{"formula": "MoTiN", "sg": "R3m, rhombohedral", "case": "keeping the TiMoC lattice", "xc": "PBEsol", "⟨dNN⟩ [Å]": 2.085, "average N-site bond length (6 nearest neighbors) [Å]": 2.091}
{"formula": "cubic potassium bismuthide", "case": "keeping the K3Sb lattice", "xc": "PBEsol", "⟨dNN⟩ [Å]": 3.637, "average Bi-site bond length (8 nearest neighbors) [Å]": 3.637}
{"formula": "cubic ReO3", "sg": "Pm-3m", "case": "-2.25% uniaxial strain along [110], other dimensions held", "xc": "PBEsol", "⟨dNN⟩ [Å]": 1.858, "d_min(O–first shell) [Å]": 1.853, "longest O bond length in the first coordination shell [Å]": 1.874}
{"formula": "AlB2-type TiB2", "sg": "P6/mmm", "case": "+2% biaxial strain in the (0001) plane, other dimensions held", "xc": "PBEsol", "⟨dNN⟩ [Å]": 1.980, "d_min(B–first shell) [Å]": 1.777, "longest B bond length in the first coordination shell [Å]": 1.777}
{"formula": "indium phosphide (InP)", "case": "(001)-plane biaxial strain: -1.5%, cell clamped out of plane", "xc": "PBEsol", "⟨dNN⟩ [Å]": 2.521, "d_min(In–first shell) [Å]": 2.521, "longest In bond length in the first coordination shell [Å]": 2.521}
{"formula": "SnCuPdSb", "sg": "P3m1, trigonal", "case": "keeping the PdAuSnSb lattice", "xc": "PBEsol", "⟨dNN⟩ [Å]": 2.772, "average Cu-site bond length (8 nearest neighbors) [Å]": 2.797}
{"formula": "ordered Mg0.75Zn0.25O", "sg": "Pm-3m, cubic", "case": "(001)-plane biaxial strain: -3%, cell clamped out of plane", "xc": "PBEsol", "⟨dNN⟩ [Å]": 2.051, "d_min(O–first shell) [Å]": 2.051, "longest O bond length in the first coordination shell [Å]": 2.115}
{"formula": "Nb2W3", "sg": "R-3m, rhombohedral", "case": "keeping the W3Mo2 lattice", "xc": "PBEsol", "⟨dNN⟩ [Å]": 2.703, "average Nb-site bond length (8 nearest neighbors) [Å]": 2.733}